tetragonal ordered Ti0.5Hf0.5 (P4/mmm) | r2SCAN meta-GGA | formation energy 0.15 eV per atom
L12 Ni3Pt (Pm-3m), +1% biaxial strain in the (110) plane | AM05 | density of states within about 0.2 eV of the Fermi level 1.717 states/eV per atom | mean Fermi velocity 2.458 10⁵ m/s | spin polarisation near the Fermi level -63.90 % | largest spin moment on one atom 0.664 μB